{"compound": "Ru2CoNi3Al6", "space_group": "Cmmm", "method": "PBE", "lowest optical-branch frequency at the BZ center (negative for an imaginary mode) [1/cm]": 108.6}
{"compound": "B1 aluminium arsenide (001) surface", "system": "15.8 Å slab", "method": "PBE", "remark": "doubtful: it includes the strain energy of another functional's geometry", "surface energy [J/m2]": 0.36}
{"compound": "In2GaPAs2", "space_group": "P3m1", "system": "neutral antisite indium on the arsenic sublattice (next to 4 In), pure-element reservoirs, 24-atom supercell", "method": "LDA", "remark": "doubtful: it includes the strain energy of another functional's geometry", "defect formation enthalpy ΔHf [eV]": 1.52}
{"compound": "Ga2AlSb3", "space_group": "I-4m2", "method": "PBE", "calculated lowest direct band-gap energy E_dir [eV]": 0.191}
{"compound": "Pt3Ni5Si8", "space_group": "Pm", "method": "PET-OMat-S (machine-learned potential)", "polycrystalline shear modulus in the Voigt-Reuss-Hill approximation [GPa]": 66.88, "VRH Young's modulus [GPa]": 177.2, "VRH Poisson's ratio": 0.325}
{"compound": "InGa2AlAs4", "space_group": "R3m", "system": "mercury dopant on a gallium site (site 1 of 4), 1 in every 12 substituted", "method": "PET-OMat-S+D3(BJ) (machine-learned potential)", "energy of substitution [eV]": 1.27}
{"compound": "TaNbN2", "space_group": "Amm2", "method": "PET-OMat-S (machine-learned potential)", "remark": "without LO-TO splitting", "highest-frequency Γ mode without LO–TO splitting [1/cm]": 598}
{"compound": "cupric telluride (CuTe)", "system": "neutral vacant copper site in a sheet, 32-atom supercell", "method": "PBE", "work function Φ [eV]": 4.72}